amorphous In-Zn oxide (In:Zn = 5:1), O atom (bonded to 3 In at 2.05 to 2.12 Å), defect-free, quenched sample 1 by r2SCAN with semicore states (remark: such values missed their lab check; a learned potential made the glass) → nuclear quadrupole coupling constant C_Q of ¹⁷O 3.30 MHz
the gas-phase reaction SeH(NiPr2) → SeH + NiPr2 by CCSD(T)//PBE0-D3(BJ) (remark: not checked against measurements) → bond strength as the dissociation enthalpy at T = 298 K 193.1 kJ mol⁻¹
monoclinic ZrO2 (P21/c), Si on Zr's site, net spin 1 μB at charge +1 and 0 μB at charge 0, in a metastable form at charge +1 by HISS (remark: such values missed their lab check) → luminescence band width at 0 K for capture of an electron by the defect with charge +1 0.66 eV
C1-structure CoSi₂(100) with Si termination and one Cl adatom per simulation cell, 113 Å² surface cell by PBEsol + Boltzmann transport (remark: the same calculation in r2SCAN missed its lab check on pure metals; the bare face reconstructs in this cell) → diffuse scattering fraction 1 - p (0 for specular scattering) 0.664, surface-scattering contribution to the resistivity–thickness product per surface, thick-film limit 10.98 μΩ cm nm, diffuse scattering cross-section per defect, σ_diff 3.2 Å², rise in ρd above the clean-surface value, normalised to one defect per nm² 0.53 μΩ cm nm
a-SiO₂ with OH:Si = 1:6 (Si₃₆O₇₅H₆ cell), reaction Si-OH + NH3 → Si-NH2 + H2O of one molecule with one Si-OH bond, lowest found in a search over such bonds by r2SCAN+rVV10 (remark: this method missed its lab check on reaction energies; the glass is a bond-switching model) → reaction energy ΔE (from the isolated molecule and bare glass, byproduct released as gas, negative if favorable) 0.41 eV
bare, unpassivated (001) surface of the C54 polymorph of TiSi₂, C atom (in C2H6NSn; bonded to 3 H and N, and to Ti of the surface) of reacted Sn(NMe2)4 (split into C2H6NSn (on Si and Ti), 2 × C2H6N (on Ti) and C2H6N (on Si)), coverage 0.64 per nm² by r2SCAN on r2SCAN+rVV10 geometries (remark: the thin slab distorts; the surface is metastable, as it has a lower form; other products may be lower) → Bader atomic charge q(C) in the electronic ground state 0.43 e, QTAIM charge of C in the presence of the core hole, including the hole's charge -0.75 e, change in adsorbate Bader electron population from the ground state to the core-hole state (overestimates electron transfer) 0.57
organosilicate glass (SiCOH) with one methyl group to each Si (modelled as Si22C22O33H66), reaction Si-CH3 + H2 → Si-H + CH4 of one molecule with one Si-CH3 bond, lowest found in a search over such bonds by rev-vdW-DF2 on r2SCAN+rVV10 geometries (remark: the same calculation in r2SCAN+rVV10 missed its lab check on reaction energies; the glass is a bond-switching model) → reaction energy ΔE (from the isolated molecule and bare glass, byproduct released as gas, negative if favorable) -0.15 eV
gaseous GaI by PBE0-D3(BJ) → dipole moment of the molecule, μ 2.66 D, E_HOMO -7.06 eV, calculated ΔE_HOMO-LUMO 5.15 eV, ZPE 1.3 kJ mol⁻¹, absolute entropy at 298 K (standard state) 260 J/(mol K), harmonic wavenumber of the strongest infrared band 212 1/cm
otherwise hydrogen-terminated silicon (001)-(2×1) with one carbon atom just below the adsorption site, reaction Ge2H6(g) → GeH3* + GeH3* (dissociative adsorption) at the two atoms of one dimer (bare Si and bare Si), 2.36 nm² cell by HSE06-D3(BJ)//r2SCAN+rVV10 with a ωB97M-V cluster correction (remark: not checked against measurements) → adsorption energy prior to reaction, negative for binding -0.63 eV, energy change on going from the separated reactants to the product -2.82 eV
α-AlF3(01-12) at its fivefold site, ligand transfer F* + SiCl2(CH3)2 → Cl* + SiFCl(CH3)2, which hands Cl to a top Al atom (originally bonded to 5 F), 1.92 nm² cell by HSE06-D3(BJ)//r2SCAN+rVV10 (remark: not checked against measurements) → pre-reaction adsorption energy, negative for a bound state -0.96 eV, ΔE_rxn (separated reactants → adsorbed products, before desorption) -1.04 eV
H-passivated GaP(001) with a 2×2 reconstruction, reaction PH3(g) + H* → PH2* + H2(g) (exchange with a surface group; the molecule's H atom bonds to the surface group's H atom, and the rest of the molecule stays on the surface) at a surface P atom, one H on each dimer, 1.18 nm² cell by HSE06-D3(BJ)//r2SCAN+rVV10 (remark: not checked against measurements) → adsorption energy prior to reaction, negative for binding -0.43 eV, overall reaction energy, from separated reactants to separated products 0.35 eV, ΔE_rxn from the separated reactants to the adsorbed products, prior to desorption 0.27 eV, desorption energy E_des (gaseous product) 0.08 eV
a single Cu adatom on Cu(100) with W in a quarter of its top layer by RPBE (remark: the same calculation in r2SCAN+rVV10 missed its lab check on metal adatoms; a lower site may have been missed; the added element's arrangement is assumed) → E_ad, free-atom reference (negative for exothermic adsorption) -2.908 eV
amorphous In2O3, O atom (bonded to 3 In at 2.06 to 2.15 Å), defect-free, quenched sample 1 by LAK on r2SCAN geometries (remark: such values missed their lab check; a learned potential made the glass) → nuclear quadrupole coupling constant C_Q of ¹⁷O 4.67 MHz
rutile TiO2 with 1 Al for Ti and 1 interstitial H in 8 formula units, lowest arrangement found, (001) film at +2% biaxial strain, space group P1 by HSE06 on r2SCAN+rVV10 geometries (remark: not checked against measurements) → calculated E_gap 3.74 eV
α-cristobalite SiO2(101) with 4.9 single silanols per nm², reaction O-SiMe3* + WF6 → O-WF5* + SiMe3F (inhibitor's displacement; following O-H* + SiMe3(NMe2) → O-SiMe3* + HNMe2; the grafted Si is bonded to one O of the surface), 1.63 nm² cell by r2SCAN+rVV10 (remark: not checked against measurements; a higher saddle may lie on the way) → energy barrier measured from the adsorbed state 1.63 eV, apparent activation energy (TS relative to the separated reactants) 1.20 eV, E_a,rev (from adsorbed products) 2.00 eV, overall reaction barrier, maximum energy rise from any state to a subsequent state, including product desorption 1.63 eV
amorphous Si3N4 with 4.3 NH2 and 4.3 NH per nm², tetraisopropoxohafnium adsorbed on a full inhibitor layer of acetylacetone (enol) (bound by Hacac + NH2* → C5H7O2* + NH3; 3.4 per nm²), 1.16 nm² cell by transition-state theory on rev-vdW-DF2//r2SCAN+rVV10 (remark: not checked against measurements; crowded by its periodic images; one patch of a glass that a learned potential made; the slab has a lower form; with estimated vibrations) → Arrhenius activation energy for molecular desorption (250 °C) 1.18 eV, log10 of the rate coefficient for molecular desorption in s⁻¹ at 150 °C 9.1, log10 of the rate coefficient for molecular desorption in s⁻¹ at 250 °C 11.8